First-principles data

As1 Ga3 In3 P5 (No. 6) by DFT-PBEsol -> effective mass of electrons 0.08 m_e
Cu4 Ge5 Si3 Sr4 (No. 8) by DFT-PBEsol -> density 5.575 g/cc, mean nearest-neighbour distance 2.602 angstrom, lattice parameter along the a axis 8.768 angstrom, b-axis length 8.131 angstrom, c lattice constant 9.059 angstrom, conventional unit cell angle β 104.0 °
Co2 P2 Th1 (No. 129), (100) face, t_film = 8.0 Å by DFT-r2SCAN -> magnetic moment per atom 0.10 μB/atom
C7NH3Se (No. 1) by r²SCAN+rVV10 (remark: doubtful) -> effective mass of electrons 0.45 m_e
Ga3Al2P2Sb3 (Cm) by PET-OMat-S (machine-learned potential) -> mean atomic volume 25.9 Å³/atom
Au5 La4 Y1 (No. 123), (110) face, t_film = 5.2 Å by PET-OMAD-S (machine-learned potential) -> surface energy γ 0.72 J/m2
Ba1 Ge1 Zn1, (11-20)-oriented film, around 9 angstroms thick, outermost barium swapped out for calcium by DFT-r2SCAN -> IP 3.96 eV
GeC (germanium carbide) (No. 194) by evGW0@PBEsol -> theoretical largest spacing between adjacent energy levels near the Fermi level 0.356 eV, theoretical energy separation between the highest filled and lowest empty states 0.356 eV
Ru2 V5 (No. 12), (100) face, t_film = 4.6 Å by BEEF-vdW -> E_vac − EF 4.18 eV
Au1 O2 Rb5 Te1 (No. 123) by OFR2 -> ΔHf -1.09 eV/atom
ordered PtS1.5Se0.5, vanadium dopant on a platinum site (site 3 of 3) in a sheet, substitution level 1/12 by DFT-PBEsol -> E_vac − EF 5.52 eV
Ag7 Au4 In4 Ni1 (No. 215) by DFT-r2SCAN -> mean atomic volume 18.0 Å³/atom
SnPb2Si3C4Ge2 (P1) by PET-OMat-S (machine-learned potential) -> ΔHf 0.63 eV/atom
Pt1 Rb2 Te2 (No. 12), lithium dopant on a platinum site (Li_Pt), substitution level 1/7 by DFT-r2SCAN -> substitution energy E_sub 0.05 eV
As1 La2 N1 (No. 123) by MACE-MPA-0 (machine-learned potential) -> mixing energy relative to LaN and LaAs in the Fm-3m structure 360.2 meV/atom
layered LiRhO2, magnesium dopant on a lithium site (Mg_Li), substitution level 1/13 by r²SCAN+rVV10 -> largest single-site spin moment (m_max) 0.090 μ_B
PtPd6Ag (P4/mmm) by DFT-r2SCAN -> average DOS within approximately ±0.4 eV of the Fermi level 1.436 states/eV per atom
Mo1 Nb1 S8 W2 (No. 44), antimony dopant on a tungsten site (Sb_W), substitution level 1/4 by rVV10 -> average DOS within approximately ±0.4 eV of the Fermi level 0.414 states/eV per atom
Ca1 N2 O4 Sr1 Ta2 (No. 6) by DFT-r2SCAN -> mean atomic volume 13.0 Å³/atom
Pb4 Th5 (No. 193), cadmium dopant on a lead site (Cd_Pb) (8-fold site), substitution level 1/16 by DFT-r2SCAN -> lattice parameter along the a axis 9.808 angstrom, c lattice constant 6.643 angstrom, ⟨dNN⟩ (dopant site, 8-fold coordination) 3.234 angstrom, per-atom volume change ΔV/V0 -0.535 %
L10 MnNi (No. 123) by DFT (LDA) -> magnetic moment per atom 2.09 μB/atom
B4 Mn1 Ta1 (No. 191), cobalt dopant on a manganese site (Co_Mn), substitution level 1/8 by DFT-PBEsol -> substitution energy E_sub 0.87 eV
Ir5 Ru1 Si4 Ta2 (No. 139) by DFT-PBEsol -> ΔHf -0.64 eV/atom
Fe8Pt (I4/mmm) by PET-OMat-S (machine-learned potential) -> mean atomic volume 12.3 Å³/atom
Li2MnTeO6 (C2), neutral Li vacancy (6-fold site), 30-atom cell by mBEEF -> total magnetization of the cell 8 μ_B, largest single-site spin moment (m_max) 2.746 μ_B
P1 V3 (No. 223), neutral phosphorus vacancy (Vac_P), simulation box of 32 atoms by DFT-r2SCAN -> average outward movement of the atoms coordinating the defect site 0.032 angstrom, displacement d_max of the most displaced host atom 0.033 angstrom
Al1 Ta6 Ti8 (No. 148) by DFT-PBEsol -> ΔHf 0.01 eV/atom
Ti4As3 (I-43d), Si substituting for As, 1 in 12 by DFT-PBEsol -> average DOS within approximately ±0.4 eV of the Fermi level 0.758 states/eV per atom
hexagonal Gd2O3 (P-3m1) by TASK -> largest single-site spin moment (m_max) 6.746 μ_B
Ag2 O7 P2 (No. 12), neutral oxygen vacancy (V_O) (site 2 of 3), simulation box of 33 atoms by BLYP -> average DOS within approximately ±0.4 eV of the Fermi level 0.302 states/eV per atom
Mg6 S1 Se5 (No. 12), phosphorus dopant on a sulfur site (P_S), substitution level 1/4 by DFT-HSE06 -> theoretical largest spacing between adjacent energy levels near the Fermi level 2.372 eV, theoretical energy separation between the highest filled and lowest empty states 0.000 eV
Mg2 Se4 Te1 Zn3 (No. 160) by DFT-PBEsol -> theoretical band-gap energy 0.51 eV